Task: estimate the PET-OMat-S (machine-learned potential) result for Cr2Mn (C2/m) (+1.5% biaxial strain in the (010) plane).
Answer: cell volume per atom 11.7 Å³ per atom

Task: estimate the mBEEF result for A15 V3Pd (Pm-3n).
Answer: density of states within about 0.2 eV of the Fermi energy 1.492 states/eV per atom

Q: What does r2SCAN give for Al₇PAs₂Sb₄ (R3m)?
A: The cell volume per atom is 26.2 Å³ per atom.

Q: What does PBEsol give for Mg2CuGaSe4 (Ama2)?
A: The enthalpy of formation is -0.78 eV per atom.

Q: What does PBEsol give for Rb₂GeBr₃Cl₂I (P1) (Cm ordering, 40% unlike pairs)?
A: The optical transition energy (median) is 6.801 eV and the ΔE relative to the Cm ordered structure (60% unlike pairs) is 1.201 meV atom⁻¹.

Q: What does r2SCAN give for Fe4InGaN2 (P-6m2) (remark: doubtful)?
A: The minimum optical phonon frequency ω_min at the Γ point (imaginary modes negative) is 62.17 cm⁻¹.

Q: What does LDA give for Ga₃Zn₄CuY₂ (P4̄m2)?
A: The density of states within about 0.2 eV of the Fermi energy is 0.330 states/eV per atom.

Task: estimate the r²SCAN+rVV10 result for WFeO₄Cl (Pmmn) (↑↓↑↓ spin order).
Answer: magnetic moment 0.00 μB/atom

Q: What does r2SCAN give for In₄PSb₃ (I4̄2m)?
A: The cell volume per atom is 32.6 Å³ per atom.

Task: estimate the PBEsol+DMFT result for Pd₆Pt₂Fe (C2/m) (shear strain of +4.5% between the [001] and [010] directions).
Answer: long-time d-shell moment in the paramagnet (maximum over sites) 3.040 μB and largest equal-time local magnetic moment of any d shell 3.141 μB

Task: estimate the rSCAN result for tetragonal PtS ((001) in-plane biaxial strain of +1.5%, no out-of-plane cell relaxation) (remark: doubtful).
Answer: hole effective mass (harmonic mean over directions) 0.497 m_e

Q: What does HSE06 give for Ag4TeSe2 (P1) (remark: doubtful)?
A: The calculated Eg is 0.67 eV.

Q: What does LDA give for ZnBr₃ (C2) (at the lattice parameters of CdBr₃)?
A: The hole effective mass (harmonic mean over directions) is 2.337 m_e.

Task: estimate the r2SCAN result for layered perovskite NiK₂F₄ (remark: not the ground state).
Answer: largest atomic spin magnetic moment 1.729 μB
Measurements on NiK2F4 (I4/mmm) find an ordered moment of 2 μB (NiK2F4 type, for Ni).

Q: What does rVV10 give for YBr₃ (R3̄)?
A: The incompressibility is 14 GPa.

Q: What does r2SCAN give for Mg₂BeSeTe₂ (Imm2)?
A: The hole effective mass (harmonic mean over directions) is 0.692 m_e.

Q: What does r2SCAN give for Al₄NiCaGe₂ (R3̄m) (at the lattice parameters of CaAuAl₄Ge₂)?
A: The density of states within about 0.2 eV of the Fermi energy is 0.378 states/eV per atom.

Q: What does SevenNet-l3i5 (machine-learned potential) give for Ag2MgSnS4 (Ama2)?
A: The minimum optical phonon frequency ω_min at the Γ point (imaginary modes negative) is 23.23 cm⁻¹.

Task: estimate the SCAN result for Sc₅PSe₄ (I4/m).
Answer: density of states within about 0.2 eV of the Fermi energy 0.467 states/eV per atom

Task: estimate the r2SCAN result for InPd₂Hf (P4/mmm) (uniaxial strain ∥ [100]: -1.5%).
Answer: density of states within about 0.2 eV of the Fermi energy 0.455 states/eV per atom, average band velocity magnitude at EF 4.539 10⁵ m/s, strain energy 1.210 meV atom⁻¹ and uniaxial stress σ (positive in tension) -1.327 GPa

Q: What does PBEsol give for AlNb₃ZrN₅ (Imm2) (at the lattice parameters of ZrNb₃CrN₅)?
A: The average nearest-neighbor distance ⟨dNN⟩ is 2.139 angstrom and the average of the 6 shortest interatomic distances from the Al site is 2.085 angstrom.

Q: What does PBEsol give for Al₃FeMn₂ (P4/mmm) (under biaxial strain of -1% in the (001) plane)?
A: The calculated Eg is 0.00 eV.

Task: estimate the r2SCAN result for PdTe (F4̄3m).
Answer: enthalpy of formation -0.17 eV per atom
In the lab, PdTe (P63/mmc) shows a formation enthalpy of -39 kJ/mol (298 K).

Q: What does PBEsol give for MnFe (R3̄m) (remark: not the ground state; doubtful)?
A: The enthalpy of formation is 0.02 eV per atom.

Q: What does MACE-MPA-0 (machine-learned potential) give for Ag₆CaSb₂ (P4/mmm) (remark: without LO-TO splitting)?
A: The maximum zone-center phonon frequency (no LO-TO splitting) is 140 cm⁻¹.

Task: estimate the DSH result for Zn₂Be₂STe₃ (R3m).
Answer: calculated Eg 2.18 eV

Task: estimate the HSE06 result for CdZn5S6 (R3) (+4.5% uniaxial strain along [11-20], other dimensions held).
Answer: calculated minimum direct band gap 2.847 eV, strain energy 13.46 meV atom⁻¹ and uniaxial stress σ (positive in tension) 4.766 GPa

Q: What does r2SCAN give for Tl₂NaKCl₈ (I4̄) (uniaxial strain ∥ [100]: -1%)?
A: The calculated minimum direct band gap is 2.584 eV.

Q: What does PBEsol give for InAl₂PtSr₃Si₂ (Amm2)?
A: The enthalpy of formation is -0.54 eV per atom.

Q: What does PET-OMAD-S (machine-learned potential) give for In₂B₂PAs₃ (Cm)?
A: The cell volume per atom is 19.4 Å³ per atom.

Q: What does HISS give for Ir₂Ti₃Ta₃ (R32)?
A: The calculated Eg is 0.00 eV.

Task: estimate the r2SCAN result for Ag3InP2O8 (C2/m) (+1.5% biaxial strain in the (001) plane).
Answer: calculated minimum direct band gap 1.957 eV